DFT results

## SiO2/4H-SiC stack with (0001) and (000-1) interfaces, interstitial C (charge -1; spin moment 1 μB; 3.1 Å into the 4H-SiC from the interface at the Si face (0001) of 4H-SiC; nearest its centre are C at 0.0 Å, C at 1.4 Å and Si at 1.8 Å) in a stack
PBEsol on HSE06 geometries results
remark: atoms' shifts narrowly missed their lab check; one small model of the interface
C 1s ΔBE due to the defect (initial state, single atom, r = 1.4 Å from the defect centre): -1.22 eV
defect-induced Si 2p core-level binding energy shift (initial-state approximation, single atom at 1.8 Å from the defect centre, lower-valued of 2 groups there): -0.60 eV
initial-state contribution to the defect-induced Si 2p binding-energy shift ΔEB of an individual atom 1.8 Å from the defect center (algebraically higher of 2 distinct shifts at that distance): -0.45 eV
Si 2p ΔBE due to the defect (initial state, single atom, r = 1.9 Å from the defect centre): -0.65 eV
C 1s ΔBE due to the defect (initial state, single atom, r = 2.7 Å from the defect centre): -0.49 eV
defect-induced C 1s core-level binding energy shift (initial-state approximation, single atom at 2.8 Å from the defect centre, lower-valued of 2 groups there): -0.76 eV